Relaxed structures from a DFT study of a 4-layer stack of GaS in AbbA CaaC AccA CaaC stacking; sites lettered from the bottom, anions in capitals

They can include metastable forms, forms that only their symmetry keeps from distorting, and reference structures, such as a clean host or a free molecule. Many lattices were held, and may come from another functional.

A free-standing sheet (8 Ga and 8 S atoms), relaxed in r2SCAN+rVV10:
16
Lattice="3.0972 -1.7882 0 3.0972 1.7882 0 0 0 42" pbc="T T F"
S 0 0 7.032
Ga 2.065 0 8.108
Ga 2.065 0 10.546
S 0 0 11.621
S 4.13 0 14.805
Ga 0 0 15.88
Ga 0 0 18.317
S 4.13 0 19.393
S 0 0 22.595
Ga 4.13 0 23.67
Ga 4.13 0 26.107
S 0 0 27.183
S 4.13 0 30.391
Ga 0 0 31.466
Ga 0 0 33.904
S 4.13 0 34.981

A free-standing sheet (8 Ga and 8 S atoms), relaxed in rev-vdW-DF2:
16
Lattice="3.1181 -1.8002 0 3.1181 1.8002 0 0 0 43" pbc="T T F"
S 0 0 7.509
Ga 2.079 0 8.602
Ga 2.079 0 11.056
S 0 0 12.149
S 4.157 0 15.272
Ga 0 0 16.366
Ga 0 0 18.819
S 4.157 0 19.913
S 0 0 23.068
Ga 4.157 0 24.161
Ga 4.157 0 26.615
S 0 0 27.709
S 4.157 0 30.87
Ga 0 0 31.963
Ga 0 0 34.417
S 4.157 0 35.51

A free-standing sheet (8 Ga and 8 S atoms), relaxed in optB86b-vdW:
16
Lattice="3.1107 -1.796 0 3.1107 1.796 0 0 0 43" pbc="T T F"
S 0 0 7.509
Ga 2.074 0 8.605
Ga 2.074 0 11.054
S 0 0 12.15
S 4.148 0 15.273
Ga 0 0 16.369
Ga 0 0 18.819
S 4.148 0 19.915
S 0 0 23.067
Ga 4.148 0 24.163
Ga 4.148 0 26.613
S 0 0 27.709
S 4.148 0 30.868
Ga 0 0 31.964
Ga 0 0 34.413
S 4.148 0 35.509

A free-standing sheet (8 Ga and 8 S atoms), relaxed in LDA:
16
Lattice="3.059 -1.7661 0 3.059 1.7661 0 0 0 42" pbc="T T F"
S 0 0 7.291
Ga 2.039 0 8.373
Ga 2.039 0 10.783
S 0 0 11.867
S 4.079 0 14.882
Ga 0 0 15.966
Ga 0 0 18.376
S 4.079 0 19.46
S 0 0 22.518
Ga 4.079 0 23.602
Ga 4.079 0 26.012
S 0 0 27.096
S 4.079 0 30.156
Ga 0 0 31.239
Ga 0 0 33.649
S 4.079 0 34.732
